Relaxed structures from a DFT study of interstitial C near the interface of amorphous Al2O3 on amorphous InGaZn4O7

They can include metastable forms and reference structures, such as a clean host or a free molecule. Learned potentials proposed many of the starting structures, and made any amorphous part.

A periodic cell (Al52CGa11In11O155Zn44), relaxed in r2SCAN:
274
Lattice="11 0 0 0 11 0 0 0 25.5228" pbc="T T T"
O 9.367 3.712 0.037
Zn 0.433 0.899 0.079
Al 3.683 1.364 0.12
O 5.676 3.943 0.226
O 8.568 7.848 0.225
O 2.368 0.267 0.351
Zn 3.689 4.15 0.361
Ga 6.669 0.523 0.541
Al 0.024 4.045 0.516
Zn 5.175 8.773 0.488
In 7.388 5.835 0.586
O 6.976 9.74 0.631
O 3.278 8.713 0.72
Zn 10.27 7.274 0.947
O 3.139 5.723 1.243
Zn 8.639 2.378 1.398
O 6.073 7.231 1.522
O 3.977 2.068 1.732
O 10.461 1.567 1.84
O 6.897 1.381 2.142
O 0.824 7.544 2.095
O 0.346 4.357 2.181
In 7.823 8.476 2.166
O 7.776 3.99 2.31
In 5.796 3.221 2.416
Zn 4.492 6.557 2.419
Zn 1.604 5.791 2.521
Zn 2.352 8.838 2.509
O 9.025 6.697 2.621
Zn 10.75 10.95 2.836
Ga 3.064 0.938 2.993
O 9.581 9.42 3.023
O 1.71 10.613 3.09
Zn 0.395 2.7 3.264
O 4.848 4.904 3.368
O 3.786 7.941 3.612
O 4.458 0.003 3.743
Zn 10.542 7.729 3.661
O 6.989 9.573 3.695
In 8.96 4.883 3.752
Zn 6.377 0.595 3.85
O 2.219 2.346 3.904
Zn 5.257 8.996 4.436
O 5.477 2.504 4.468
O 2.034 5.495 4.453
O 10.248 3.415 4.734
In 3.444 3.822 4.728
Ga 8.705 10.044 4.652
O 10.349 0.203 4.846
Zn 5.724 5.797 4.894
O 0.96 8.372 4.917
Zn 2.656 7.321 5.109
O 9.965 6.313 5.172
Zn 1.11 10.334 5.184
O 7.554 5.075 5.345
O 7.705 0.46 5.371
Zn 4.351 0.613 5.636
O 6.372 7.434 5.599
In 0.448 4.873 5.758
Zn 9.477 1.608 5.937
O 8.962 8.675 5.86
Ga 8.141 6.908 5.996
O 4.668 4.679 6.139
O 2.514 0.273 6.178
In 6.48 3.275 6.221
O 5.053 9.813 6.192
O 1.884 3.597 6.661
In 10.789 7.981 6.685
O 3.327 7.743 6.857
Zn 6.655 10.82 6.911
Zn 1.558 1.662 6.999
O 5.442 1.48 7.065
O 8.241 2.501 7.151
Zn 5.399 8.201 7.265
Zn 2.909 9.639 7.378
O 0.639 6.184 7.472
O 0.857 9.523 7.497
O 10.758 1.517 7.606
O 8.768 6.929 7.8
Zn 4.714 5.138 8.018
Zn 2.404 6.822 8.248
O 6.278 4.05 8.253
O 6.759 9.607 8.412
Zn 9.743 2.895 8.548
Ga 2.008 3.846 8.526
Zn 4.263 1.195 8.571
O 5.625 6.781 8.553
Zn 0.097 10.869 8.635
Zn 7.021 2.344 8.789
O 2.6 2.134 8.902
Zn 7.324 5.643 8.889
O 3.889 10.311 8.938
Zn 10.273 5.743 8.953
O 3.144 5.129 9.153
In 8.348 8.538 9.214
O 8.823 4.488 9.35
O 0.425 4.015 9.414
O 9.554 10.165 9.679
O 5.718 1.391 9.94
O 2.405 7.723 9.892
O 8.587 2.05 10.066
Zn 5.702 10.238 10.069
O 10.449 7.161 10.264
O 1.19 10.986 10.266
Zn 5.524 7.296 10.408
O 7.533 7.08 10.458
In 2.861 9.62 10.69
Ga 8.585 0.382 10.814
In 2.169 1.711 10.982
Ga 8.438 3.686 11.098
Ga 1.091 7.273 11.063
Zn 3.472 5.117 11.218
O 6.616 3.911 11.334
O 4.781 8.858 11.268
O 7.226 10.308 11.297
Ga 5.432 2.475 11.383
Zn 0.417 4.401 11.371
Zn 10.809 10.008 11.406
O 3.734 3.196 11.559
Zn 8.998 6.947 11.746
O 3.499 0.322 11.816
O 9.617 4.942 11.839
O 4.938 6.144 11.943
O 1.703 5.769 12.042
O 1.198 8.825 12.045
O 9.781 0.428 12.194
O 0.736 2.665 12.159
Zn 6.475 5.312 12.748
O 9.393 8.651 12.65
O 8.451 2.64 12.864
Zn 4.723 7.838 12.983
Zn 7.729 9.571 13.012
O 5.651 1.607 13.114
Ga 10.185 1.995 13.132
Al 4.132 0.522 13.418
O 7.995 6.225 13.605
Zn 0.005 8.586 13.678
Zn 9.655 5.273 13.787
O 2.992 7.519 13.86
Zn 4.298 3.271 13.979
Al 1.984 6.06 13.993
Ga 7.108 2.427 14.093
Zn 1.582 2.662 14.129
O 6.321 8.303 14.112
O 2.714 4.419 14.197
O 0.198 6.664 14.196
O 3.211 1.655 14.298
O 6.173 4.071 14.3
O 4.214 9.968 14.334
O 0.207 1.233 14.408
O 10.505 3.708 14.369
O 7.187 10.613 14.598
O 1.228 9.608 14.833
Al 2.845 8.898 14.933
Al 7.557 7.298 14.961
Al 5.769 9.739 15.258
Al 0.352 10.979 15.544
O 7.781 1.876 15.742
O 9.027 7.809 15.829
O 9.694 10.407 15.942
Al 8.109 0.168 15.96
Al 5.875 4.758 16.023
O 4.338 5.695 15.976
O 1.79 5.979 15.95
Al 0.159 6.695 16.02
O 4.58 3.247 16.113
Al 10.74 3.759 16.085
Al 2.953 4.426 16.097
O 1.478 3.237 16.223
O 6.826 6.351 16.236
O 10.069 5.403 16.548
O 5.299 0.144 16.552
O 3.165 8.363 16.574
O 6.34 8.888 16.714
O 7.371 4.134 16.947
O 0.308 8.168 17.041
Al 9.712 8.949 16.954
O 0.884 0.504 17.057
Al 4.823 1.784 17.059
O 9.832 2.845 17.215
Al 3.503 6.481 17.375
Al 1.601 1.972 17.483
Al 7.939 2.52 17.502
Al 8.486 5.394 17.473
O 7.704 0.016 17.709
Al 6.374 7.456 17.806
Al 1.893 8.598 17.819
O 3.275 1.54 17.909
O 3.058 4.707 17.885
Al 6.051 10.242 17.99
O 6.138 2.334 18.175
O 4.99 6.537 18.441
O 7.761 6.625 18.549
O 2.406 7.144 18.605
O 9.437 9.427 18.646
O 2.255 10 18.774
O 1.072 2.918 18.874
O 9.131 4.578 19.046
O 8.775 1.885 19.078
Al 10.168 3.075 19.058
O 5.907 8.81 19.095
Al 8.895 0.123 19.214
Al 3.333 0.327 19.197
O 5.086 0.145 19.338
Al 2.449 4.135 19.396
Al 5.7 3.123 19.672
O 6.392 4.723 20.014
O 1.123 5.24 20.038
O 0.695 8.366 19.993
Al 9.977 8.514 20.046
O 3.898 3.151 20.086
Al 8.15 5.647 20.09
Al 5.12 5.947 20.11
O 10.7 0.184 20.28
Al 1.985 6.917 20.308
Al 1.23 10.058 20.351
O 9.312 7.008 20.462
O 7.73 10.802 20.549
Al 4.927 8.677 20.58
O 2.451 0.379 20.727
O 3.497 5.646 20.695
Al 6.085 0.368 20.909
O 10.531 2.998 20.888
O 3.188 8.379 20.965
O 5.887 2.115 21.112
O 5.682 7.192 21.26
Al 0.555 4.326 21.398
Al 10.736 1.41 21.618
O 9.518 9.198 21.642
O 5.239 9.997 21.681
Al 4.258 2.671 21.823
O 8.195 5.598 21.928
O 2.153 3.762 22.097
O 1.669 6.666 22.143
Al 8.928 7.334 22.174
Al 8.4 10.504 22.22
O 1.134 9.737 22.251
Al 2.397 0.243 22.499
O 9.231 1.155 22.509
Al 3.157 5.398 22.533
O 3.963 1.15 22.703
Al 2.575 8.256 22.693
O 1.11 1.482 22.841
O 4.642 4.155 22.794
O 10.668 4.824 22.822
O 6.817 0.364 22.939
O 7.546 7.966 23.02
Al 5.82 7.335 23.11
Al 8.874 4.616 23.156
O 3.948 6.984 23.303
O 10.303 7.497 23.321
O 7.496 3.408 23.394
Al 10.627 9.301 23.395
Al 5.061 10.588 23.413
Al 7.893 1.683 23.56
O 3.215 9.898 23.569
Al 0.597 6.287 23.659
Al 1.792 3.102 23.763
O 8.948 9.961 23.878
Al 5.973 4.263 23.979
O 5.718 8.933 24.134
O 2.056 5.13 24.158
O 6.272 5.967 24.169
O 1.65 7.911 24.321
Al 7.711 8.911 24.572
O 3.274 2.745 24.678
O 0.402 10.071 24.863
O 5.089 0.455 25.096
O 0.743 2.786 25.135
C 9.119 5.011 25.071
Al 2.145 9.615 25.105
Zn 3.039 6.824 25.177
O 8.024 1.412 25.264
O 10.564 5.671 25.312

A periodic cell (Al52CGa11In11O155Zn44, charge +1, net moment 1 μB), relaxed in r2SCAN:
274
Lattice="11 0 0 0 11 0 0 0 25.5228" pbc="T T T"
O 2.237 0.309 0.059
Zn 0.356 0.941 0.143
Al 3.637 1.352 0.094
Al 0.535 4.283 0.101
O 8.622 7.935 0.214
O 5.483 3.788 0.257
O 9.675 4.034 0.408
Ga 6.689 0.621 0.533
Zn 10.559 8.017 0.518
Zn 5.17 8.843 0.511
Zn 3.449 4.078 0.576
O 7.004 9.834 0.59
In 7.531 5.974 0.738
O 3.277 8.83 0.735
O 3.346 5.867 1.254
Zn 8.703 2.498 1.351
O 6.111 7.357 1.521
O 3.898 1.993 1.732
O 1.279 4.152 1.668
O 10.468 1.587 1.826
O 0.806 7.619 2.002
O 6.945 1.462 2.135
O 7.671 4.159 2.139
In 7.837 8.597 2.153
In 5.749 3.251 2.382
Zn 1.69 5.903 2.398
Zn 4.608 6.631 2.494
Zn 2.356 8.888 2.525
O 8.804 6.722 2.618
Zn 10.743 0.04 2.934
Zn 0.551 2.885 2.969
O 9.595 9.453 3.03
Ga 3.064 0.964 3.091
O 1.705 10.67 3.052
O 4.837 4.928 3.406
Zn 10.498 7.696 3.53
O 3.795 8.008 3.62
In 8.786 4.961 3.74
O 6.986 9.653 3.698
O 4.481 0.037 3.794
Zn 6.402 0.682 3.87
O 2.216 2.376 3.963
O 10.367 3.71 4.293
O 5.587 2.527 4.428
O 2.004 5.576 4.369
Zn 5.26 9.052 4.455
In 3.378 3.901 4.723
Ga 8.676 10.03 4.677
O 0.92 8.38 4.835
O 10.316 0.185 4.906
Zn 5.682 5.8 4.966
O 9.883 6.415 5.139
Zn 2.635 7.373 5.085
Zn 1.08 10.312 5.248
O 7.514 5.069 5.401
O 7.681 0.428 5.454
In 0.405 4.952 5.649
O 6.351 7.457 5.59
Zn 4.341 0.616 5.673
Ga 8.112 6.947 6.019
O 8.902 8.733 5.957
O 2.497 0.292 6.167
Zn 9.383 1.369 6.152
In 6.467 3.259 6.237
O 4.622 4.649 6.163
O 5.003 9.799 6.237
O 1.779 3.639 6.621
In 10.769 7.994 6.623
O 3.295 7.735 6.845
Zn 1.52 1.691 6.946
Zn 6.606 10.784 6.964
O 5.427 1.48 7.068
O 8.255 2.529 7.178
Zn 5.367 8.174 7.282
O 0.59 6.198 7.42
O 0.852 9.54 7.422
Zn 2.932 9.648 7.373
O 10.752 1.486 7.65
O 8.717 6.9 7.816
Zn 4.679 5.105 8.05
Zn 2.355 6.822 8.227
O 6.252 4.036 8.259
O 6.727 9.57 8.446
Ga 1.954 3.858 8.488
Zn 4.243 1.215 8.583
Zn 9.757 2.905 8.584
O 5.592 6.754 8.558
Zn 0.118 10.826 8.65
Zn 7.027 2.36 8.822
O 2.567 2.151 8.866
Zn 7.3 5.635 8.891
Zn 10.232 5.749 8.925
O 3.869 10.329 8.95
O 3.088 5.131 9.142
In 8.342 8.522 9.225
O 0.386 4.026 9.4
O 8.791 4.484 9.372
O 9.55 10.149 9.68
O 5.71 1.384 9.94
O 2.367 7.734 9.865
O 8.589 2.04 10.082
Zn 5.686 10.234 10.088
O 10.43 7.153 10.253
O 1.185 10.97 10.278
Zn 5.513 7.286 10.41
O 7.513 7.072 10.471
In 2.853 9.609 10.699
Ga 8.582 0.366 10.817
In 2.165 1.706 10.959
Ga 8.429 3.68 11.114
Ga 1.075 7.261 11.051
Zn 3.456 5.101 11.207
O 6.605 3.89 11.348
O 4.765 8.844 11.273
O 7.218 10.301 11.308
Ga 5.42 2.459 11.389
Zn 0.406 4.391 11.362
Zn 10.802 9.989 11.421
O 3.721 3.182 11.543
Zn 8.988 6.925 11.745
O 3.492 0.319 11.818
O 9.614 4.934 11.848
O 4.924 6.122 11.938
O 1.693 5.758 12.036
O 0.729 2.652 12.145
O 1.19 8.802 12.052
O 9.769 0.403 12.207
O 9.391 8.622 12.66
Zn 6.46 5.298 12.751
O 8.455 2.63 12.875
Zn 4.721 7.814 12.98
Zn 7.734 9.553 13.012
O 5.643 1.596 13.123
Ga 10.188 1.975 13.125
Al 4.122 0.508 13.421
O 7.986 6.196 13.615
Zn 0.005 8.554 13.685
Zn 9.649 5.251 13.792
O 2.992 7.493 13.858
Zn 4.303 3.248 13.99
Al 1.985 6.037 13.984
Ga 7.108 2.411 14.094
Zn 1.583 2.652 14.115
O 6.309 8.269 14.125
O 2.72 4.402 14.203
O 0.205 6.634 14.211
O 3.207 1.638 14.313
O 6.176 4.054 14.313
O 4.211 9.95 14.331
O 0.215 1.219 14.403
O 10.515 3.693 14.371
O 7.187 10.58 14.602
O 1.23 9.58 14.845
Al 2.849 8.875 14.922
Al 7.553 7.271 14.966
Al 5.765 9.707 15.253
Al 0.36 10.964 15.536
O 7.779 1.853 15.748
O 9.015 7.794 15.832
Al 8.115 0.146 15.95
O 9.703 10.391 15.941
Al 5.882 4.726 16.033
O 4.353 5.668 15.996
O 1.807 5.957 15.973
Al 0.171 6.655 16.029
O 4.583 3.222 16.123
Al 10.737 3.738 16.086
Al 2.957 4.402 16.104
O 1.477 3.225 16.231
O 6.856 6.317 16.266
O 5.298 0.113 16.551
O 10.065 5.381 16.563
O 3.186 8.334 16.562
O 6.321 8.853 16.722
Al 9.72 8.927 16.94
O 7.364 4.103 16.975
O 0.307 8.13 17.045
O 0.883 0.487 17.055
Al 4.824 1.753 17.055
O 9.834 2.826 17.223
Al 3.51 6.449 17.384
Al 1.599 1.954 17.476
Al 7.947 2.493 17.507
Al 8.47 5.382 17.479
O 7.711 10.982 17.703
Al 6.384 7.43 17.818
Al 1.903 8.556 17.775
O 3.273 1.516 17.911
O 3.072 4.671 17.907
Al 6.057 10.203 17.975
O 6.133 2.296 18.189
O 4.994 6.526 18.459
O 7.756 6.599 18.588
O 2.406 7.122 18.609
O 9.447 9.386 18.642
O 2.216 9.95 18.748
O 1.073 2.887 18.881
Al 3.324 0.259 19.149
O 8.794 1.855 19.087
Al 10.173 3.067 19.06
O 9.128 4.554 19.062
O 5.936 8.787 19.122
Al 8.902 0.089 19.19
O 5.076 0.103 19.306
Al 2.433 4.089 19.401
Al 5.687 3.1 19.669
O 6.393 4.686 20.038
Al 9.977 8.46 20.033
O 1.14 5.217 20.074
Al 8.151 5.609 20.118
Al 5.149 5.933 20.116
O 0.699 8.315 20.066
O 3.885 3.115 20.151
O 10.708 0.154 20.251
Al 1.998 6.889 20.311
Al 1.217 10.023 20.332
O 9.343 6.947 20.486
O 7.723 10.793 20.529
Al 4.963 8.644 20.609
O 2.505 0.268 20.705
O 3.527 5.61 20.691
Al 6.074 0.333 20.832
O 10.553 3.016 20.905
O 3.218 8.319 20.992
O 5.915 2.074 21.109
O 5.703 7.159 21.306
Al 0.506 4.381 21.462
Al 10.717 1.396 21.552
O 9.479 9.187 21.606
O 5.258 10 21.681
Al 4.342 2.621 21.854
O 8.14 5.617 21.982
O 2.083 3.832 22.239
O 1.728 6.576 22.198
Al 8.924 7.34 22.169
Al 8.386 10.521 22.192
O 1.115 9.719 22.29
Al 2.443 0.135 22.457
O 9.22 1.166 22.461
Al 3.223 5.334 22.472
O 3.937 1.143 22.74
O 1.131 1.351 22.699
Al 2.644 8.18 22.713
O 4.655 4.112 22.843
O 10.57 4.921 22.849
O 6.834 0.358 22.993
O 7.568 7.952 23.066
Al 5.875 7.266 23.173
Al 8.806 4.688 23.264
O 3.99 6.855 23.337
O 10.324 7.543 23.283
Al 10.606 9.319 23.338
Al 5.095 10.567 23.427
O 7.511 3.441 23.516
O 3.254 9.821 23.529
Al 7.92 1.697 23.555
Al 1.74 2.773 23.646
Al 0.593 6.342 23.671
O 8.966 9.996 23.844
Al 5.923 4.237 24.129
O 5.72 8.904 24.144
O 6.366 5.923 24.303
O 1.718 7.877 24.316
O 1.762 5.149 24.509
Al 7.708 8.97 24.568
O 3.114 2.752 24.734
O 0.435 2.721 24.791
O 0.28 9.772 25.046
O 5.078 0.461 25.106
Al 2.134 9.581 25.077
C 9.366 5.144 25.247
Zn 3.101 6.806 25.188
O 8.092 1.49 25.268
O 10.548 5.921 25.328

A periodic cell (Al52CGa11In11O155Zn44, charge +2), relaxed in r2SCAN:
274
Lattice="11 0 0 0 11 0 0 0 25.5228" pbc="T T T"
Zn 2.498 6.736 0.043
O 2.24 0.303 0.071
Al 3.663 1.324 0.073
O 5.631 3.942 0.141
Zn 3.612 4.294 0.117
Zn 0.557 1.257 0.193
Al 10.647 4.565 0.328
Zn 5.052 8.515 0.316
Ga 6.692 0.462 0.498
O 7.141 9.677 0.539
In 7.179 5.493 0.557
Zn 10.962 8.097 0.607
C 9.148 7.41 0.775
O 3.221 8.755 0.751
O 3.029 5.582 1.428
Zn 8.642 2.248 1.452
O 5.996 7.178 1.495
O 4 1.886 1.722
O 8.779 6.678 1.809
O 10.438 1.52 1.857
O 6.909 1.299 2.133
O 7.744 3.966 2.127
O 10.791 4.474 2.143
O 0.93 7.655 2.264
In 7.518 8.573 2.251
In 5.696 3.108 2.393
Zn 1.335 5.738 2.507
Zn 4.406 6.5 2.48
Zn 2.451 8.92 2.602
Zn 10.73 10.867 2.865
O 9.431 9.328 3.011
O 1.685 10.662 3.01
Ga 3.047 0.944 3.067
Zn 0.371 2.763 3.149
O 4.874 4.84 3.356
In 8.994 4.673 3.66
Zn 10.605 7.844 3.715
O 3.789 7.91 3.666
O 2.189 2.452 3.78
O 6.875 9.612 3.816
O 4.409 10.986 3.833
Zn 6.342 0.62 3.918
O 5.567 2.459 4.438
O 1.932 5.495 4.403
Zn 5.15 8.989 4.552
O 10.265 3.323 4.739
In 3.357 3.882 4.741
Ga 8.675 10.034 4.699
O 10.31 0.147 4.823
O 9.875 6.268 4.758
Zn 5.738 5.746 4.883
Zn 2.577 7.308 5.124
O 0.915 8.383 5.054
O 7.584 5.01 5.238
O 7.706 0.441 5.431
Zn 1.018 10.33 5.394
O 6.392 7.385 5.577
Zn 4.343 0.615 5.705
In 0.373 4.886 5.726
O 9.006 8.595 5.773
Ga 8.165 6.857 5.925
Zn 9.487 1.593 5.959
O 4.665 4.646 6.114
O 2.5 0.314 6.165
In 6.489 3.243 6.22
O 5.019 9.8 6.287
O 1.866 3.638 6.628
O 3.324 7.73 6.838
In 10.739 8.045 6.856
Zn 1.582 1.696 7.038
Zn 6.646 10.824 6.981
O 5.439 1.481 7.076
O 8.251 2.508 7.154
Zn 5.457 8.173 7.298
O 0.583 6.183 7.391
Zn 2.973 9.637 7.388
O 0.858 9.628 7.478
O 10.763 1.535 7.588
O 8.832 6.93 7.725
Zn 4.701 5.113 8.007
O 6.269 4.041 8.223
Zn 2.406 6.811 8.221
O 6.777 9.545 8.408
Ga 1.995 3.869 8.512
Zn 4.274 1.231 8.618
Zn 9.752 2.902 8.558
O 5.625 6.742 8.556
Zn 0.118 10.937 8.689
Zn 7.048 2.374 8.819
O 2.589 2.156 8.883
Zn 7.299 5.622 8.921
Zn 10.244 5.732 8.958
O 3.891 10.344 8.954
O 3.129 5.153 9.13
O 8.8 4.482 9.35
In 8.366 8.541 9.307
O 0.409 4.046 9.388
O 9.579 10.185 9.665
O 2.311 7.788 9.81
O 5.751 1.392 9.948
O 8.609 2.055 10.075
Zn 5.691 10.225 10.074
O 10.408 7.202 10.207
O 1.191 0.018 10.306
Zn 5.522 7.275 10.414
O 7.53 7.04 10.456
In 2.852 9.627 10.7
Ga 8.588 0.379 10.803
In 2.187 1.73 11.004
Ga 1.056 7.295 11.029
Ga 8.446 3.69 11.123
Zn 3.462 5.125 11.238
O 4.763 8.838 11.245
O 7.276 10.21 11.224
O 6.619 3.927 11.316
Ga 5.44 2.488 11.388
Zn 0.431 4.409 11.37
O 3.736 3.207 11.507
Zn 10.814 10.035 11.456
O 3.538 0.332 11.791
O 9.634 4.959 11.831
Zn 8.988 6.93 11.772
O 4.937 6.139 11.948
O 1.697 5.8 12.01
O 1.202 8.825 12.04
O 0.721 2.674 12.143
O 9.737 0.423 12.222
O 9.422 8.64 12.632
Zn 6.474 5.31 12.76
O 8.455 2.666 12.864
Zn 4.733 7.841 12.984
Zn 7.765 9.576 13.002
O 5.67 1.61 13.101
Ga 10.183 2.001 13.137
Al 4.149 0.534 13.404
O 8.009 6.221 13.599
Zn 0.02 8.569 13.692
Zn 9.67 5.267 13.797
O 3.005 7.53 13.862
Zn 4.305 3.283 14.02
Al 1.999 6.077 14.011
Ga 7.114 2.43 14.097
Zn 1.578 2.678 14.138
O 6.349 8.309 14.078
O 2.704 4.429 14.198
O 0.214 6.651 14.215
O 3.214 1.673 14.259
O 6.175 4.071 14.307
O 4.23 9.974 14.305
O 0.232 1.227 14.383
O 10.503 3.696 14.381
O 7.212 10.628 14.565
O 1.238 9.611 14.83
Al 2.861 8.917 14.926
Al 7.572 7.302 14.956
Al 5.793 9.746 15.214
Al 0.365 10.988 15.536
O 7.797 1.883 15.737
O 9.047 7.81 15.824
Al 8.127 0.175 15.94
O 9.708 10.411 15.924
Al 5.882 4.764 16.033
O 4.338 5.689 15.974
O 1.821 6.013 15.979
Al 0.172 6.698 16.044
O 4.577 3.244 16.124
Al 10.735 3.753 16.1
Al 2.956 4.425 16.117
O 1.476 3.25 16.237
O 6.832 6.353 16.221
O 5.321 0.152 16.508
O 10.085 5.4 16.569
O 3.184 8.407 16.575
O 6.361 8.884 16.666
Al 9.725 8.96 16.943
O 7.37 4.131 16.968
O 0.882 0.517 17.053
Al 4.818 1.772 17.058
O 0.32 8.18 17.055
O 9.835 2.838 17.236
Al 3.48 6.495 17.356
Al 1.59 1.986 17.502
Al 7.941 2.51 17.508
Al 8.509 5.367 17.505
O 7.725 0.014 17.694
Al 6.402 7.447 17.772
Al 1.91 8.641 17.805
O 3.264 1.529 17.898
O 3.056 4.717 17.904
Al 6.066 10.229 17.922
O 6.139 2.304 18.182
O 4.993 6.556 18.398
O 7.751 6.587 18.563
O 2.4 7.181 18.603
O 9.467 9.426 18.647
O 2.197 10.023 18.821
O 1.07 2.921 18.91
O 8.761 1.891 19.097
Al 10.17 3.065 19.09
O 9.145 4.564 19.073
O 5.974 8.819 19.051
Al 8.928 0.13 19.209
Al 3.297 0.34 19.205
O 5.053 0.102 19.269
Al 2.463 4.16 19.434
Al 5.711 3.076 19.688
O 6.413 4.67 20.044
Al 5.143 5.907 20.026
Al 9.991 8.482 20.027
O 3.902 3.086 20.077
O 1.105 5.268 20.06
Al 8.158 5.609 20.125
O 0.713 8.384 20.124
O 10.678 0.24 20.262
Al 1.987 6.935 20.302
O 9.324 6.974 20.447
Al 1.18 10.119 20.396
Al 5 8.643 20.522
O 7.746 10.795 20.541
O 3.529 5.572 20.626
Al 6.078 0.307 20.754
O 2.45 0.42 20.771
O 10.509 3.022 20.949
O 3.27 8.346 20.953
O 5.87 2.017 21.114
O 5.784 7.14 21.141
Al 0.544 4.354 21.428
O 9.537 9.173 21.623
O 5.297 9.981 21.637
Al 10.743 1.419 21.655
Al 4.22 2.58 21.793
O 8.342 5.545 22.02
O 2.141 3.755 22.085
O 1.781 6.622 22.137
Al 9 7.299 22.156
Al 8.415 10.463 22.192
O 0.993 10 22.334
O 9.245 1.091 22.527
Al 3.247 5.329 22.482
Al 2.351 0.289 22.555
O 4.661 4.041 22.749
Al 2.901 8.088 22.701
O 3.958 1.128 22.783
O 7.558 7.985 22.871
O 1.07 1.57 22.955
O 10.76 4.812 22.981
Al 5.917 7.21 22.984
O 6.865 0.252 23.074
O 4.149 6.857 23.158
Al 8.936 4.565 23.321
O 10.376 7.482 23.294
O 7.542 3.333 23.35
Al 10.632 9.289 23.353
Al 5.066 10.586 23.357
O 3.272 9.841 23.492
Al 7.92 1.62 23.557
Al 0.739 6.35 23.645
Al 1.662 3.224 23.798
Al 6.013 4.164 23.843
O 8.983 9.895 23.886
O 2.325 5.097 24.122
O 6.443 5.84 24.067
O 5.738 8.85 24.094
O 1.877 7.892 24.203
Al 7.603 8.938 24.396
O 3.074 2.712 24.768
Al 2.184 9.584 25.005
O 0.364 9.661 25.049
O 5.084 0.38 25.11
O 0.417 3.132 25.137
O 9.015 4.704 25.119
O 8.043 1.479 25.291
O 8.266 7.443 25.374
O 0.394 6.115 25.453
